Crystal & Space group & System & Theory & Formation energy [eV per atom] & observed \\
\hline
In$_{2}$Se$_{3}$ & Cc, monoclinic & - & r²SCANh & -0.7 & In2Se3 (hexagonal): formation enthalpy = -343 kJ/mol, or -0.711 eV/atom \\
Ca$_{3}$MoO$_{5}$ & Pnma, orthorhombic & - & DFT (r2SCAN) & -2.8 & - \\
Cu$_{5}$AlO$_{4}$ & P4/mmm, tetragonal & - & DFT (r2SCAN) & -0.9 & - \\
BiRhO$_{3}$ & R3c, rhombohedral & - & DFT (r2SCAN) & -1.1 & - \\
C$_{6}$N$_{4}$Se$_{2}$Cl$_{2}$ & P4$_{2}$/m, tetragonal & - & r²SCAN+D4 & 0.3 & - \\
BaSnF6 (barium hexafluorostannate) & F-43m & - & DFT (r2SCAN) & -3.2 & - \\
NiRh$_{2}$Sb$_{3}$ & P2$_{1}$/m, monoclinic & NSP calculation & r²SCAN+rVV10 & -0.4 & - \\
SrLa$_{2}$ZnO$_{5}$ & I4/mcm, tetragonal & - & DFT (r2SCAN) & -3.0 & - \\